Calculated properties

| Formula | Case | Method | Remark | min. lattice const. [Å] | Second-longest lattice constant [Å] | Largest unit cell length [Å] | Volume per f.u. [Å³] | Maximum displacement from an ideal lattice site [Å] |
|---|---|---|---|---|---|---|---|---|
| α-PbO2-phase TiO2 with 1 In on the Ti sublattice and 1 F on the O sublattice per 8-f.u. supercell | lowest-energy configuration found, zero stress, space group P1 | r2SCAN+rVV10 | not checked against measurements; the α-PbO2-type cell's phonons weren't tested | 4.592 | 4.945 | 5.566 | 31.60 | 0.21 |
| brookite TiO2:Te (1 Te_Ti in 8 f.u.) | P1 crystal, free of mechanical stress | r2SCAN+rVV10 | not checked against measurements; the brookite cell's phonons weren't tested | 5.220 | 5.470 | 9.351 | 33.37 | 0.48 |
| TiO2 (structure type α-PbO2) with Ge-for-Ti substitution at a level of 5 Ge per 8 f.u. | single quasirandom supercell with P1 symmetry at zero stress | r2SCAN+rVV10 | not checked against measurements; the α-PbO2-type cell's phonons weren't tested | 4.406 | 4.813 | 5.384 | 28.54 | 0.10 |
| (Er, Ta) co-doped anatase TiO2 (1 Er_Ti + 1 Ta_Ti in 8 f.u.) | lowest-energy configuration found, zero stress, space group P1 | r2SCAN+rVV10 | not checked against measurements | 3.788 | 3.842 | 10.027 | 36.48 | 0.48 |
| α-PbO2-phase TiO2 with 1 Mg on the Ti sublattice and 2 F on the O sublattice per 8-f.u. supercell | lowest-energy configuration found, zero stress, space group C2 | r2SCAN+rVV10 | not checked against measurements; the α-PbO2-type cell's phonons weren't tested | 4.534 | 4.919 | 5.518 | 30.77 | 0.13 |
| anatase TiO2 with 2 Al for Ti and 2 interstitial H in 8 formula units | lowest arrangement found, stress-free, space group P21 | r2SCAN+rVV10 | not checked against measurements | 3.719 | 3.719 | 9.572 | 33.10 | 0.52 |
| α-PbO2-type TiO2 with 2 In and 2 Sb both substituting for Ti per 8 formula units | lowest-energy arrangement identified, zero stress, space group C2/c | r2SCAN+rVV10 | not checked against measurements; the α-PbO2-type cell's phonons weren't tested | 4.637 | 5.074 | 5.615 | 33.02 | 0.28 |
| (La, Ta) co-doped anatase TiO2 (1 La_Ti + 1 Ta_Ti in 8 f.u.) | lowest-energy configuration found, zero stress, space group P1 | r2SCAN+rVV10 | not checked against measurements | 3.771 | 3.804 | 10.476 | 37.56 | 0.78 |